First-principles data

## bare Cu(111), C atom (in C2H6N; bonded to 3 H and N; one of 4 alike) of the adsorbed product of the step Ti(NMe2)3* → Ti(NMe2)2* + NMe2* (earlier: Ti(NMe2)4 dissociates at its bond to NMe2), coverage 1.14 per nm²
RPBE ΔSCF on r2SCAN+rVV10 geometries results
remark: not checked against measurements; the product may have lower forms
core-level C 1s binding-energy shift (relative to C bonded to 3 H and N in gaseous Ti(NMe2)4, a mean over 8 such atoms, after adding the adsorbate-free surface's work function): -0.98 eV

## TiN(111) with a full NH adlayer extending the nitrogen sublattice, C atom (in C7H13N2Ti; bonded to 3 H and N; one of 2 alike) of the adsorbed product of the step N-Ti(C5H5)(NMe2)2* + NH3 → N-Ti(C5H5)(NH2)(NMe2)* + HNMe2 (earlier: TiCp(NMe2)3 binds at N-H and loses NMe2 as HNMe2), at a coverage of 1.08/nm²
RPBE ΔSCF on r2SCAN+rVV10 geometries results
remark: not checked against measurements; an idealized termination; the product may have lower forms; the hole is probably overscreened in this small cell
core-level C 1s binding-energy shift (relative to C bonded to 3 H and N in gaseous TiCp(NMe2)3, after adding the adsorbate-free surface's work function): -1.87 eV

## bare W(110) surface, C atom (bonded to 3 H and N; one of 6 alike) of intact adsorbed SiH(NMe2)3, at a coverage of 0.88/nm²
r2SCAN ΔSCF on r2SCAN+rVV10 geometries results
remark: not checked against measurements; at best metastable, as a reacted form is lower
ΔBE(C 1s) vs. C bonded to 3 H and N in SiH(NMe2)3(g) (adsorbate-free surface work function added): -0.57 eV
initial-state part of the C 1s shift (relative to C bonded to 3 H and N in gaseous SiH(NMe2)3, after adding the adsorbate-free surface's work function): 1.84 eV
final-state (screening) part of the C 1s shift (relative to C bonded to 3 H and N in gaseous SiH(NMe2)3, after adding the adsorbate-free surface's work function): -2.41 eV

## Mo(110), with half a layer of O in threefold hollows (2×1), C atom (in C3H7O; bonded to H, O and 2 C) of reacted Ti(OiPr)4 (split into C9H21O3Ti (on Mo and O) and C3H7O (on Mo)), coverage 0.55 per nm²
PBEsol ΔSCF on r2SCAN+rVV10 geometries results
remark: not checked against measurements; other products may be lower
core-level C 1s binding-energy shift (relative to C bonded to H, O and 2 C in gaseous Ti(OiPr)4, after adding the adsorbate-free surface's work function): -0.44 eV

## amorphous Ta2O5 with 4.7 OH per nm², C atom (in C3H7AlO; bonded to H, O and 2 C) of the adsorbed product of the step O-H* + O-AlMe(OiPr)* → (O)2Al(OiPr)* + CH4 (earlier: AlMe2(OiPr) monomer binds at O-H and loses Me as CH4), coverage 0.79 per nm²
PBEsol ΔSCF on r2SCAN+rVV10 geometries results
remark: not checked against measurements; one small patch, and a learned potential made the glass; the surface is metastable, as it has a lower form; the product may have lower forms
C 1s BE shift from gas-phase DMAI (reference atom: C bonded to H, O and 2 C): -0.81 eV

## clean anatase TiO₂(101), C atom (bonded to O and 2 C; one of 2 alike) of intact adsorbed acetylacetone (enol), at a coverage of 0.86/nm²
r2SCAN ΔSCF on r2SCAN+rVV10 geometries results
remark: not checked against measurements; less sure, as electrons probably drifted into a level that the hole pulls down
core-level C 1s binding-energy shift relative to C bonded to O and 2 C in gaseous Hacac, C-O 1.25 Å, C-C 1.43 to 1.50 Å: 0.30 eV
final-state (screening) part of the C 1s shift (relative to C bonded to O and 2 C in gaseous Hacac, C-O 1.25 Å, C-C 1.43 to 1.50 Å): -1.33 eV

## α-cristobalite SiO2(101) with 4.9 single silanols per nm², C atom (in C4H12NO3Si; bonded to 3 H and C; one of 3 alike) of the adsorbed product of the step O-SiH2(NHtBu)* + O3 → O-SiH(NHtBu)(OOOH)* (earlier: SiH2(NHtBu)2 binds at O-H and loses NHtBu as tBuNH2), coverage 0.61 per nm²
HSE06 ΔSCF on r2SCAN+rVV10 geometries results
remark: not checked against measurements; the product may have lower forms
core-level C 1s binding-energy shift (relative to C bonded to 3 H and C in gaseous SiH2(NHtBu)2): 0.08 eV

## SiO2 on the polar faces of 4H-SiC, C atom (bonded to 4 Si at 1.75 to 1.88 Å; 2.5 Å from the defect's centre; 1.6 Å into the 4H-SiC from the interface at the Si face (0001) of 4H-SiC) at a C dangling bond (backed by three Si, a C adatom over a second-layer C) with N in place of the C (charge 0; 0.3 Å into the amorphous SiO2 from the interface at the Si face (0001) of 4H-SiC) in a stack
PBEsol ΔSCF on HSE06 geometries results
remark: atoms' shifts narrowly missed their lab check; one small model of the interface; atoms move off their sites
C 1s core-level shift relative to the same atom in the defect-free structure: 1.04 eV
C 1s initial-state shift referenced to the same atom without the defect: 1.16 eV
final-state contribution to the C 1s core-level shift relative to the same atom without the defect: -0.12 eV

## bare Pd(111) surface, C atom (bonded to 3 F and C; one of 2 alike) of intact adsorbed hexafluoroacetylacetone (enol), at a coverage of 0.95/nm²
r2SCAN ΔSCF on r2SCAN+rVV10 geometries results
remark: not checked against measurements
core-level C 1s binding-energy shift (relative to C bonded to 3 F and C in gaseous Hhfac, a mean over 2 such atoms, after adding the adsorbate-free surface's work function): -2.49 eV
initial-state part of the C 1s shift (relative to C bonded to 3 F and C in gaseous Hhfac, a mean over 2 such atoms, after adding the adsorbate-free surface's work function): -0.17 eV
final-state (screening) part of the C 1s shift (relative to C bonded to 3 F and C in gaseous Hhfac, a mean over 2 such atoms, after adding the adsorbate-free surface's work function): -2.32 eV

## bare Pt(111) surface, C atom (in CO; bonded to O, and to Pt of the surface) of reacted Mo(CO)6 (split into C5MoO5 (on Pt) and CO (on Pt)), at a coverage of 0.94/nm²
PBEsol ΔSCF on r2SCAN+rVV10 geometries results
remark: not checked against measurements; other products may be lower
C 1s core-level shift (work function of the adsorbate-free surface added) with respect to C bound to O and Mo in gaseous molybdenum hexacarbonyl: -0.93 eV

## bare Ta(110), C atom (in C4F2; bonded to F and C, and to 3 Ta of the surface) of reacted hexafluorobutadiene (split into 4 × F (on Ta) and C4F2 (on Ta)), coverage 0.81 per nm²
RPBE ΔSCF on r2SCAN+rVV10 geometries results
remark: not checked against measurements; other products may be lower
C 1s CLS (reference: C bonded to 2 F and C in C₄F₆ gas, adsorbate-free surface WF added): -5.89 eV

## hydroxylated α-Al₂O₃(0001) termination with 15.3 μ-OH/nm², C atom (bonded to H, O and 2 C; C-O 1.43 Å, C-C 1.52 Å; one of 3 alike) of intact adsorbed Ti(OiPr)4, at a coverage of 0.73/nm²
PBEsol ΔSCF on r2SCAN+rVV10 geometries results
remark: not checked against measurements
core-level C 1s binding-energy shift (relative to C bonded to H, O and 2 C in gaseous Ti(OiPr)4): -0.88 eV

## bare Ru(0001), C atom (bonded to 3 H and Si; one of 6 alike) of intact adsorbed SiMe3(NHSiMe3), coverage 0.99 per nm²
RPBE ΔSCF on r2SCAN+rVV10 geometries results
remark: not checked against measurements; at best metastable, as a reacted form is lower; the hole is probably overscreened in this small cell; a charge-transfer final state, so the main line may lie higher
core-level C 1s binding-energy shift (relative to C bonded to 3 H and Si in gaseous SiMe3(NHSiMe3), after adding the adsorbate-free surface's work function): -0.05 eV

## clean RuAl(110), C atom (in CO; bonded to O, and to Ru of the surface; one of 2 alike) of reacted dicobalt hexacarbonyl tert-butylacetylene (split into C10H9Co2O4 (on Al and Ru), 2 × CO (on Ru) and H (on Ru)), at a coverage of 1.00/nm²
RPBE ΔSCF on r2SCAN+rVV10 geometries results
remark: not checked against measurements; other products may be lower
core-level C 1s binding-energy shift (relative to C bonded to O and Co in gaseous CCTBA, a mean over 6 such atoms, after adding the adsorbate-free surface's work function): -2.74 eV

## 4H-silicon carbide, Rhᵢ, 4H polytype, charge +3, atom: C with 4 Si at 1.92 to 2.00 Å and 1 Rh at 2.20 Å, 2.2 Å from the defect
PBEsol ΔSCF on r2SCAN geometries results
remark: such values missed their lab check
C 1s core-level shift relative to the same site in the perfect crystal: 2.02 eV
C 1s XPS chemical shift vs. the mean of all carbon sites in the defect-free crystal: 2.05 eV

## (1̄11) face of monoclinic-phase HfO₂ hydroxylated to 2.3 terminal and 2.3 bridging OH nm⁻² with 2.3 coadsorbed H₂O nm⁻², C atom (bonded to 3 F and C; one of 2 alike) of intact adsorbed hexafluoroacetylacetone (enol), at a coverage of 0.76/nm²
PBEsol ΔSCF on r2SCAN+rVV10 geometries results
remark: not checked against measurements; at best metastable, as a reacted form is lower; a bond of the surface opens
C 1s chemical shift relative to C bonded to 3 F and C in gas-phase Hhfac, mean of 2 such atoms: -2.14 eV